crystal & symmetry & case & method & remark & result \\
\hline
gaseous NbH4Cp & - & - & ωB97X-D3(BJ) & - & dipole moment 3.48 D \\
amorphous In-Ga-Zn oxide (In:Ga:Zn = 3:1:1) & - & Zn atom (bonded to 4 O at 1.88 to 2.01 Å), defect-free, quenched sample 6 & r2SCAN & such values missed their lab check; a learned potential made the glass & zinc-67 quadrupolar coupling C_Q 20.1 MHz; quadrupolar asymmetry parameter η$_Q$ 0.84 \\
initially bare tetragonal SrTiO3(001), SrO-ended, after replacing 2.5 O per nm² by S & - & 1.21 nm² cell & r²SCAN+rVV10 & - & VBM of the upper half of the slab vs. vacuum -5.59 eV; vacuum-referenced CBM projected on the upper half of the slab -3.41 eV \\
amorphous ternary oxide containing gallium and zinc in a mole ratio of 1 to 1 & - & Ga atom (bonded to 4 O; 3.72 Å from the defect) at interstitial H (charge +1; as a hydroxyl; nearest metals Ga at 2.4 Å, Zn at 2.4 Å, Ga at 2.7 Å, Ga at 2.7 Å and Zn at 2.9 Å) & HSE06 on r²SCAN geometries & such values missed their lab check; a learned potential made the glass; includes a lasting rearrangement of the glass & gallium-71 quadrupolar coupling C_Q -12.7 MHz \\
amorphous La2Hf2O7 & - & reaction La-O + HF → La-F + H-O of one molecule with one La-O bond, at one 2.4 Å bond picked as typical, with the attacked La bonded to 7 O, and the leaving O to 1 Hf and 2 La at angles of 100° and 106° to the bond & r²SCAN+rVV10 & a learned potential made the glass; other bonds change too; the molecule falls apart with no barrier; the attacked bond doesn't fully break & ΔE$_{ZPE}$ for the reaction (starting from the free gas and the empty glass) 0.08 eV \\
wurtzite ZnO, clean (10$\bar{1}$0) surface & - & ordered monolayer of the carboxylic acid C12H24O3 (R-COOH → RCOO* + H*, R = 11-hydroxyundecyl, H* on a surface anion), 4.47 molecules per nm², 3 per cell & rev-vdW-DF2 & this kind of calculation missed its lab check & z$_{max}$(molecules) − z$_{max}$(uncoated surface), excluding H atoms 14.4 Å \\
SiH$_3$SiHSiH$_3$ on the mixed silicon/titanium-terminated Ti$_5$Si$_3$ (0001) surface & - & - & optB88-vdW//rev-vdW-DF2 & the same calculation in rev-vdW-DF2 missed its lab check; the program warned about an electronic state & formation energy relative to SiH$_4$(g) and H$_2$(g) -2.63 eV \\
adsorbate-free GaAs(110) & - & reaction AsH3(g) → AsH2* + H* (dissociative adsorption; AsH2 goes to the Ga atom and H to the Bi atom) at two bonded surface atoms (bare Ga and bare Bi), 1.35 nm² cell & r²SCAN+rVV10 & - & interatomic distance of the newly created As-Ga bond in the reaction product 2.43 Å; interatomic distance of the newly created H-Bi bond in the reaction product 1.85 Å \\
4H-SiC & - & F interstitial defect paired with a Ti dopant on a Si site, 4H polytype, charge 0, spin 1/2, on the quasi-cubic site of Si, about Cs symmetry, nucleus: F with 1 C at 1.43 Å and 1 Ti at 1.87 Å, part of the defect, 1.87 Å from the atom with the most spin & DD-PBE0 on HSE06 geometries & this charge is never the stable one; rough, as it's sensitive to the k-mesh & ¹⁹F isotropic hyperfine interaction A$_{iso}$ 34.1 MHz; ¹⁹F dipolar hyperfine coupling T (A∥ = A$_{iso}$ + 2T) 7.35 MHz \\
the gas-phase ion-pair formation e⁻ + Si(NMe2) → Si⁻ + NMe2⁺ (rearranged) + e⁻ & - & - & ωB97M-V//ωB97X-D3(BJ) & not checked against measurements & reaction threshold energy from thermochemistry at 0 K 8.41 eV \\
HfZrO$_4$ (hafnium zirconium oxide) & Pc & Ag dopant on a Hf site, net spin 2 μB at charge +1 and 1 μB at charge 0, in a metastable form at charge 0 & DD-r²SCAN & the same atoms are lower as another defect; such values missed their lab check & Franck–Condon energy E$_{FC}$ in final charge state +1, from the ground-state geometry of initial charge state 0 1.05 eV; HR factor, q = +1, starting at the q = 0 geometry 30; effective vibrational energy ħΩ of the charge +1 state along the +1/0 configuration coordinate 28 meV; Franck–Condon energy E$_{FC}$ in final charge state 0, from the ground-state geometry of initial charge state +1 1.27 eV; HR factor, q = 0, starting at the q = +1 geometry 34; effective vibrational energy ħΩ of the charge 0 state along the +1/0 configuration coordinate 32 meV \\
2H-WSe2 (P63/mmc) with Cl on 1% of the Se sites (3.2×10²⁰ cm⁻³) & - & bulk layered crystal, periodic array of neutral dopants, at the undoped r2SCAN+rVV10 lattice, no spin-orbit coupling & LAK on r²SCAN+rVV10 geometries & the same calculation in HSE06 missed its lab check & rigid-band optical mass m*$_{opt}$ along c of the undoped crystal at matched electron density 0.508 m₀; optical effective mass perpendicular to the c axis (undoped host, rigid bands, same electron concentration) 0.561 m₀ \\
cubic intermetallic Al$_3$Sc & Pm$\bar{3}$m & L12 structure, in shear on (111) along [-1-12], other stresses relaxed & RPBE & past the first instability in r2SCAN & true shear stress at a shear strain of 21% 9.26 GPa; true shear stress at a shear strain of 24.5% 9.98 GPa; true shear stress at a shear strain of 28% 10.4 GPa; true shear stress at a shear strain of 31.5% 10.6 GPa; true shear stress at a shear strain of 33.2% 10.4 GPa; true shear stress at a shear strain of 35% 10.1 GPa \\
one Cs atom on free-standing monolayer 1H-WS2 with a vacancy of one W and three of its S neighbours (cut from the upper face) & - & - & rev-vdW-DF2 on r²SCAN+rVV10 geometries & not checked against measurements & top-to-bottom penetration barrier (E$_b$) from the as-landed adsorbed state 5.14 eV; through-layer migration barrier for an atom landing on the lower face, relative to its landing site 5.17 eV \\
a shorted capacitor of polar (Pca21) Hf0.5Zr0.5O2 (001) between Mo(110) electrodes & - & 8 cation planes thick, ordered alloy, bcc Mo strained to fit the film, abrupt single-domain model, polarization counted from cubic fluorite, with V in place of all the outermost cations and 1/2 O added for each outermost cation at its top interface, polarized away from the top interface, at the interface that the polarization points away from & r²SCAN+rVV10 & not checked against measurements; the film reconstructed here & density of atomic contacts across the interface between film-side O and electrode-side Mo 29.0 per nm²; shortest O(film)–Mo(electrode) distance 2.03 Å; interatomic distance averaged over O(film)···Mo(electrode) contacts 2.15 Å; density of atomic contacts across the interface between film-side V and electrode-side Mo 20.2 per nm²; shortest V(film)–Mo(electrode) distance 2.73 Å; interatomic distance averaged over V(film)···Mo(electrode) contacts 3.25 Å \\
monoclinic Al$_7$BN$_8$ & Cm & Ir dopant on an Al site, an ordered alloy, on the 4b site with 4 N neighbours at a mean 1.90 Å & HSE06 & spin-orbit coupling matters here, and is left out; less sure for a partly filled d or f shell; a charge may not be stable; the host's gap may be too narrow & (3+/2+) triple donor level above the valence band 0.24 eV; (3+/2+) triple donor level below the conduction band 4.80 eV \\
interstitial H near the interface of amorphous SiO2 on monolayer MoS2 & - & 0.4 Å into the monolayer MoS2 from interface 1, bonded to 1 O at charge +1, bonded to 1 S at charge -1 & HISS & one site in one model; a metastable level in HSE06; includes a wider rearrangement of the stack; its depth differs with its charge; the same calculation in HSE06 missed its lab check & (+1/0) charge transition level above the VBM of monolayer MoS$_2$ 1.74 eV \\
the aqueous cleavage of the Si-C bond of SiF3-C2H5 (a cluster model of a low-k film, as made or after a plasma) by water & - & 3 further explicit waters, in pure water, associative path & LC-ωPBE-D3(BJ)/SMD//B3LYP-D4 & this method missed its lab check & Gibbs free energy of the reactant complex relative to the separated reactants at 25 °C 24.3 kJ/mol; G(adduct intermediate) − G(separated reactants) at 25 °C 33.4 kJ/mol; G(TS2) − ΣG(isolated reactants) for Si–C breaking with 2 H transfers at 25 °C 145.1 kJ/mol; ΔG$_{PC}$ relative to isolated reactants (T = 25 °C) -63.4 kJ/mol \\
(CH$_3$)$_3$CNH$_2$(ads) → CH$_3$C(CH$_2$)(CH$_3$)NH$_2$(ads) + H(ads) on Ru(0001) with 2.9 nm⁻² of preadsorbed trimethylenemethane & - & 1.02 nm² cell, tmm: trimethylenemethane & harmonic transition-state theory on RPBE//rev-vdW-DF2 & may be too fast, as any rise to the separated fragments isn't counted; the reactant is unbound in this method, so this means little & log10 of the rate constant of the forward reaction in s⁻¹ at 200 °C -18.5; log10 of the rate constant of the forward reaction in s⁻¹ at 300 °C -13.5; log10 of the rate constant of the forward reaction in s⁻¹ at 400 °C -10.0 \\
rock-salt MgO & - & N dopant on an O site paired with an Al dopant on a Mg site, in its lowest form at each charge & HSE06 & not checked against measurements & ΔE^f (q = 0, hydrostatic, ΔV/V$_0$ = -1.5%) -16 meV; ΔE^f (q = 0, hydrostatic, ΔV/V$_0$ = +1.5%) 16 meV; formation energy shift for q = 0 under -2% in-plane biaxial strain on (001), energetically preferred orientation -46 meV; formation energy shift for q = 0 under +2% in-plane biaxial strain on (001), energetically preferred orientation 8 meV; E$_{form}$(ε = -1%) − E$_{form}$(ε = 0), uniaxial σ ∥ [110], q = 0, lowest-energy orientation -9 meV; E$_{form}$(ε = +1%) − E$_{form}$(ε = 0), uniaxial σ ∥ [110], q = 0, lowest-energy orientation 4 meV \\
amorphous In-Zn oxide (In:Zn = 2:1) & - & In atom (bonded to 5 O; to 4 O without the defect; 2.87 Å from the defect) at interstitial H (charge +1; as a hydroxyl; nearest metals In at 2.6 Å, In at 2.7 Å, In at 2.8 Å, In at 2.9 Å and In at 3.0 Å) & r2SCAN & not checked against measurements; a learned potential made the glass; without the cell's charged background, about 0.2 eV higher per unit of positive charge; with the core hole its sign may differ & initial-state In 1s binding energy relative to the average for indium in the defect-free film 0.32 eV; In 1s binding energy shift without final-state effects, relative to the same atom in the absence of the defect 0.03 eV \\
SiHMe3 adsorbed on bare GaN(10-10) & - & coverage 1.01 per nm², reacted: split into SiC2H7 (on N) and CH3 (on Ga), 1 Si-C bond opened & RPBE-D3//r²SCAN+rVV10 & not checked against measurements; other products may be lower & reactive adsorption energy from the gas (negative if exothermic) -2.46 eV \\
tetragonal Al$_2$SbAs & P$\bar{4}$m2 & Sr dopant on an Al site, an ordered alloy & r²SCAN+rVV10 with HSE06 band edges & unreliable, as a larger cell changes the relaxation energy greatly; this method missed its lab check on levels & E$_{rel}$ (e⁻ capture at q = 0) 0.30 eV; avg. phonon energy (e⁻ capture at q = 0) 26 meV \\
oxygen vacancy in a stack of a-Al$_2$O$_3$ between two TiN(001) electrodes & - & 5.3 Å from the electrode's outer plane at interface 2, in the amorphous Al2O3, at a site bonded to 3 Al, 8.6×10¹³ per cm² & r2SCAN & one site in one model; not checked against measurements & ΔE for O scavenging from this site into an inner N site of the electrode, displaced N towards or into the interface (negative if favourable) 5.67 eV \\